DFT results

compound & case & method & remark & highest occupied energy level vs. that of the ferroelectric Pca2_1 film, aligned on the anions [eV] & CBM relative to the polar Pca21 film's CBM, anion-aligned [eV] \\
\hline
P42/nmc tetragonal HfO2, Y on 6.25% of cation sites, compensating O vacancies on 1.56% of O sites & in-plane lattice fixed to the polar phase's (001) plane at +1% biaxial strain, most stable orientation of this phase, one Hf30Y2O63 special quasirandom structure & HSE06 on r2SCAN+rVV10 geometries & not checked against measurements; the tetragonal cell is distorted, and is tetragonal only on average & 0.01 & 0.99 \\
polar orthorhombic (Pca21) HfO2 with La on 6.25% of the cation sites and compensating vacancies on 1.56% of the O sites & clamped to the polar phase's (111) plane at -3% biaxial strain, in its own lowest orientation, one quasi-random Hf30La2O63 cell & HSE06 on r2SCAN+rVV10 geometries & not checked against measurements & -0.01 & 0.01 \\
Pca2₁ ZrO2 with La on 6.25% and Ta on 6.25% of the cation sites & in-plane lattice fixed to the polar phase's (001) plane at +2% biaxial strain, most stable orientation of this phase, one Zr28La2Ta2O64 special quasirandom structure & HSE06 on r2SCAN+rVV10 geometries & not checked against measurements & 0.00 & 0.00 \\
ZrO2 in the tetragonal P42/nmc phase with 3.12% anion-site N substitution and compensating vacancies on 1.56% of the O sites & constrained to polar-phase (111) (ε_biaxial = +2%), own most stable orientation, Zr32O61N2 per cell & HSE06 on r2SCAN+rVV10 geometries & not checked against measurements; the tetragonal cell is distorted, and is tetragonal only on average & 0.06 & 0.46 \\
polar o-HfO2 with 6.25% of the cations replaced by Sn & in-plane lattice fixed to the polar phase's (111) plane at -2% biaxial strain, most stable orientation of this phase, one Hf30Sn2O64 special quasirandom structure & HSE06 on r2SCAN+rVV10 geometries & not checked against measurements & 0.00 & 0.00 \\
ZrO2 (Pca2₁) & on a (101) polar-phase template at -2% epitaxial strain, each phase in its own minimum-energy orientation & HSE06 on r2SCAN+rVV10 geometries & not checked against measurements & 0.00 & 0.00 \\
P42/nmc tetragonal ZrO2, Er on 6.25% of cation sites, compensating O vacancies on 1.56% of O sites & in-plane lattice fixed to the polar phase's (001) plane at 0% biaxial strain, most stable orientation of this phase, one Zr30Er2O63 special quasirandom structure & HSE06 on r2SCAN+rVV10 geometries & not checked against measurements; 4f levels left out & -0.12 & 0.63 \\
Ti-doped monoclinic Hf0.5Zr0.5O2 (P21/c) with 12.5% of cation sites substituted & in-plane lattice fixed to the polar phase's (001) plane at -2% biaxial strain, most stable orientation of this phase, one Hf14Zr14Ti4O64 special quasirandom structure & HSE06 on r2SCAN+rVV10 geometries & not checked against measurements & -0.05 & 0.02 \\
monoclinic (P21/c) HfO2 with Gd on 12.5% of the cation sites and compensating vacancies on 3.12% of the O sites & clamped to the polar phase's (001) plane at -2% biaxial strain, in its own lowest orientation, one quasi-random Hf28Gd4O62 cell & HSE06 on r2SCAN+rVV10 geometries & not checked against measurements; 4f levels left out & -0.10 & -0.18 \\
antipolar orthorhombic (Pbca) ZrO2 doped with 3.12 cat.% Zn, charge-compensated by oxygen vacancies on 1.56% of the O sites & in-plane lattice fixed to the polar phase's (001) plane at +2% biaxial strain, most stable orientation of this phase, one Zr31ZnO63 special quasirandom structure & HSE06 on r2SCAN+rVV10 geometries & not checked against measurements & -0.13 & 0.00 \\
Ce-doped antipolar orthorhombic Pbca HfO2 with 12.5% of the cation sites occupied by Ce & in-plane lattice fixed to the polar phase's (001) plane at 0% biaxial strain, most stable orientation of this phase, one Hf28Ce4O64 special quasirandom structure & HSE06 on r2SCAN+rVV10 geometries & not checked against measurements & -0.10 & -0.03 \\
antipolar orthorhombic (Pbca) HfO2 doped with 6.25 cat.% Sc, charge-compensated by oxygen vacancies on 1.56% of the O sites & in-plane lattice fixed to the polar phase's (111) plane at -3% biaxial strain, most stable orientation of this phase, one Hf30Sc2O63 special quasirandom structure & HSE06 on r2SCAN+rVV10 geometries & not checked against measurements & -0.12 & 0.14 \\